Calculated properties

G-phase Nb6Co16Ge7(1 0 0) by DFT (r2SCAN) -> surface energy γ 2.40 J m-2
RaHfO3 (Pm-3m), (210) surface by DFT (r2SCAN) -> surface energy γ 1.46 J m-2
Ag2AlBSe4(1 0 3) (#82) by DFT (r2SCAN) -> surface energy γ 0.40 J m-2
LuAgSb2(1 0 4) (#129) by DFT (r2SCAN) -> surface energy γ 0.69 J m-2
Ti7AgAl24 (P4/mmm), (111) surface by DFT (r2SCAN) -> surface energy γ 1.46 J m-2
ThNi5Si3(1 0 0) (#62), ISPIN = 1 by DFT (r2SCAN) -> surface energy γ 1.83 J m-2
Sr3SnCl8 (I4/mmm), (112) surface by DFT (r2SCAN) -> surface energy γ 0.21 J m-2
AlZr6N3(1 0 0) (#11) by DFT (r2SCAN) -> surface energy γ 1.75 J m-2
Ba2Pb(AsO4)2(10-11) (#166) by DFT (r2SCAN) (remark: perhaps lowered by a distortion) -> surface energy γ 0.92 J m-2
InB3O6(0 1 0) (#72) by DFT (r2SCAN) -> surface energy γ 0.57 J m-2
NaCaMgFeSi4O12(1 0 0) (#5) by r²SCAN+U -> surface energy γ 1.58 J m-2
LiNb2O5(0 1 1) (#63) by DFT (r2SCAN) -> surface energy γ 0.96 J m-2
K2MgSnTe4(1 0 0) (#121) by DFT (r2SCAN) -> surface energy γ 0.20 J m-2
Ti5Al2C2N(0001) (#166) by DFT (r2SCAN) -> surface energy γ 2.25 J m-2
Sc2TcSi2(3 0 1) (#127) by DFT (r2SCAN) -> surface energy γ 1.87 J m-2
Ba3In2O5ClF (I4mm), (001) surface by DFT (r2SCAN) -> surface energy γ 0.25 J m-2
Ag2Ga2SeS3(1 1 -1) (#5) by r²SCAN+rVV10 -> surface energy γ 0.56 J m-2
AcTaO4(0 1 0) (#36) by DFT (r2SCAN) -> surface energy γ 0.72 J m-2
ZrNb3N4(11-20) (#187) by DFT (r2SCAN) -> surface energy γ 2.70 J m-2
Nb3Be2B4(1 1 2) (#12) by DFT (r2SCAN) -> surface energy γ 2.92 J m-2
Pb6O(BO3)3Br(0 1 0) (#57) by r²SCAN+rVV10 (remark: perhaps lowered by a distortion) -> surface energy γ 0.55 J m-2
Cu2ZnSiTe2Se2(1 0 0) (#5) by r²SCAN+rVV10 -> surface energy γ 0.50 J m-2
LiRu3Al4(3 2 1) (#229) by DFT (r2SCAN) -> surface energy γ 2.22 J m-2
half-Heusler ZrIrSb(1 0 0) by DFT (r2SCAN) -> surface energy γ 1.97 J m-2